First-principles data

## monoclinic cadmium stannate (space group C2/m)
SCAN+rVV10 results
remark: doubtful: it includes the strain energy of another functional's geometry
formation energy per atom: -1.51 eV per atom

## tetragonal silver copper aluminum telluride AgCuAl2Te4 (space group I-42m)
DFT (LDA) results
elastic modulus C13: 49.62 GPa
elastic modulus C33: 78.29 GPa
elastic modulus C44: 29.87 GPa
ν (Hill average): 0.334
polycrystalline longitudinal elastic wave velocity vl: 3.998 km s⁻¹
vt (polycrystal): 1.997 km s⁻¹

## cubic potassium hexafluoroniobate (space group Fm-3m)
hybrid DFT (HSE06) results
density ρ: 2.151 g/cm3
average distance from each atom to its closest neighbor: 1.993 Å
lattice parameter a: 9.124 Å
mean distance between the potassium site and the 6 closest atoms: 2.665 Å

## rhombohedral potassium lutetium niobium oxide KLu2NbO6 (space group R3)
hybrid DFT (HSE06) results
remark: doubtful
me*: 3.53 m₀

## KSnAs (space group P3m1)
hybrid DFT (HSE06) results
elastic modulus C13: 12.83 GPa
elastic modulus C33: 41.48 GPa
elastic modulus C44: 11.83 GPa
ν (Hill average): 0.254
polycrystalline longitudinal elastic wave velocity vl: 3.489 km s⁻¹
vt (polycrystal): 2.004 km s⁻¹

## Cr3Ge (space group Pm-3n), -4.5% biaxial strain in the (111) plane, other dimensions held
CHGNet 0.3.0 (machine-learned potential) results
lowest q = 0 optical phonon frequency ν_opt (minus sign if imaginary): 112.3 cm^-1

## MgTiIrRh (space group F-43m)
DFT-PBEsol results
remark: doubtful
EPC constant λ: 0.033
electron mean free path λ (300 K): 65.98 nm

## orthorhombic Zn2HgSeTe2 (space group Imm2), under uniaxial strain of +0.5% in the [010] direction
hybrid DFT (HSE06) results
lattice parameter a: 4.330 Å
b: 4.376 Å
c: 18.42 Å
density ρ: 6.333 g/cm3
average distance from each atom to its closest neighbor: 2.619 Å
shortest Hg–neighbor distance in the first coordination shell: 2.690 Å